hexagonal InGaO₃ (#194), ε_[0001] = +1%, uniaxial by SevenNet-0 (machine-learned potential) -> strain energy 0.646 meV per atom, uniaxial stress σ (positive in tension) 1.741 GPa
Mo₂SeS₃ (#156), +0.8% biaxial strain parallel to (0001) by LDA (remark: doubtful: it includes the strain energy of another functional's geometry) -> strain energy 7.573 meV per atom
zirconium titanate (#119), ε_[110] = -1.2%, uniaxial by PET-OMAD-S (machine-learned potential) -> strain energy 0.731 meV per atom, uniaxial stress σ (positive in tension) -1.538 GPa
GaScO₃ (#161), ε_[112̄0] = -0.8%, uniaxial by PBE -> strain energy 0.489 meV per atom, uniaxial stress σ (positive in tension) -1.634 GPa
rutile hafnium dioxide, -3% biaxial strain parallel to (001) by PET-OMat-S (machine-learned potential) -> strain energy 26.95 meV per atom, avg. in-plane stress (+ = tension) -11.71 GPa
HfZrTi₂O₈ (#21), +3% biaxial strain parallel to (001) by PBE -> strain energy 13.41 meV per atom, avg. in-plane stress (+ = tension) 5.627 GPa
α-lithium gallium oxide, ε_[0001] = -0.5%, uniaxial by PBEsol -> strain energy 0.205 meV per atom, uniaxial stress σ (positive in tension) -1.018 GPa
B1 magnesia, +3% strain along [111], no Poisson relaxation by rigid-ion Morse (force field) -> strain energy 8.031 meV per atom, uniaxial stress σ (positive in tension) 8.881 GPa
Sc4Ir7Co (C2/m), +1.6% uniaxial strain along [001] by MACE-MPA-0 (machine-learned potential) -> strain energy 2.776 meV per atom, uniaxial stress σ (positive in tension) 3.373 GPa
Sr₄RhSbO₈ (#12), +2.25% strain along [010], no Poisson relaxation by PET-MAD-S 1.6 (machine-learned potential) -> strain energy 5.429 meV per atom, uniaxial stress σ (positive in tension) 5.204 GPa
GaAlP₂ (#115), ε_[001] = -0.75%, uniaxial by LDA -> strain energy 0.334 meV per atom, uniaxial stress σ (positive in tension) -0.672 GPa
GaAl₂PAs₂ (#156), -3.6% biaxial strain parallel to (0001) by PBEsol -> strain energy 32.23 meV per atom, avg. in-plane stress (+ = tension) -6.831 GPa
W₂MoS₆, two-dimensional structure, -0.5% in-plane biaxial strain by Stillinger-Weber (force field) -> strain energy 0.656 meV per atom, mean in-plane stress (σ_xx + σ_yy)/2 (negative in compression) -0.758 N/m
CuGaSi (P4/nmm), -4.5% biaxial strain in the (001) plane by LDA (remark: doubtful) -> strain energy 13.86 meV per atom
WO3 (Pm-3m), +1.5% biaxial strain in the (110) plane by SevenNet-0 (machine-learned potential) -> strain energy 7.820 meV per atom, avg. in-plane stress (+ = tension) 5.694 GPa
anatase titania, -2% biaxial strain parallel to (110) by PET-OMat-S (machine-learned potential) -> strain energy 6.173 meV per atom, avg. in-plane stress (+ = tension) -4.268 GPa
MgZnO2 (P4/mmm), -2.25% biaxial strain in the (100) plane, other dimensions held by PET-OMat-S (machine-learned potential) -> strain energy 12.52 meV per atom, avg. in-plane stress (+ = tension) -9.547 GPa
AlB₅N₆ (#189), +3% strain along [11̄00], no Poisson relaxation by PET-MAD-S 1.6+D3(BJ) (machine-learned potential) -> strain energy 19.60 meV per atom, uniaxial stress σ (positive in tension) 21.44 GPa
Zn₅S₄Se (#119), -1.2% biaxial strain parallel to (001) by Stillinger-Weber (force field) -> strain energy 1.773 meV per atom, avg. in-plane stress (+ = tension) -1.181 GPa
SiGe (Pmma), -2.4% uniaxial strain along [001] by GFN1-xTB (tight binding) -> strain energy 3.076 meV per atom, uniaxial stress σ (positive in tension) -1.734 GPa
SnO2 (P63mc), +3% biaxial strain in the (0001) plane by CHGNet 0.3.0+D3(BJ) (machine-learned potential) -> strain energy 18.64 meV per atom, avg. in-plane stress (+ = tension) 7.602 GPa
Au₄PbSnP₄ (#38), -2.25% biaxial strain in (001), no Poisson relaxation by PBE -> strain energy 13.96 meV per atom, avg. in-plane stress (+ = tension) -4.974 GPa
Co₇Pd₃ (#156), +1% strain along [11̄00], no Poisson relaxation by PET-OMat-S (machine-learned potential) -> strain energy 1.147 meV per atom, uniaxial stress σ (positive in tension) 2.910 GPa
Ba₂TiSnO₆ (#123), +2% biaxial strain parallel to (110) by MACE-MPA-0 (machine-learned potential) -> strain energy 8.946 meV per atom, avg. in-plane stress (+ = tension) 4.991 GPa
Cu2ZnSnS4 (I-42m), +1.5% biaxial strain in the (110) plane by PBEsol -> strain energy 3.553 meV per atom, avg. in-plane stress (+ = tension) 2.036 GPa
β-Ge3N4 (P63/m), +1.2% biaxial strain in the (0001) plane by PBEsol (remark: doubtful) -> strain energy 4.082 meV per atom
InGaSe₂ (#23), +0.75% biaxial strain parallel to (001) by PET-OMAD-S (machine-learned potential) -> strain energy 0.577 meV per atom, avg. in-plane stress (+ = tension) 0.499 GPa
tellurium-I, +1.6% strain along [11̄00], no Poisson relaxation by revPBE -> strain energy 1.102 meV per atom, uniaxial stress σ (positive in tension) 0.173 GPa
HZO (#59), -1.6% biaxial strain parallel to (001) by PET-OMat-S (machine-learned potential) -> strain energy 10.26 meV per atom, avg. in-plane stress (+ = tension) -9.182 GPa
tetradymite-type Sb₂SeTe₂, +2.25% biaxial strain in (0001), no Poisson relaxation by PBE+D3(BJ) -> strain energy 9.392 meV per atom, avg. in-plane stress (+ = tension) 2.179 GPa
Sc₂InGaO₆ (#164), -2% biaxial strain parallel to (0001) by PBEsol -> strain energy 13.57 meV per atom, avg. in-plane stress (+ = tension) -9.063 GPa
Bi2O2Se (I4/mmm), -4.5% uniaxial strain along [001], other dimensions held by PBE+D3(BJ) -> strain energy 16.40 meV per atom, uniaxial stress σ (positive in tension) -6.511 GPa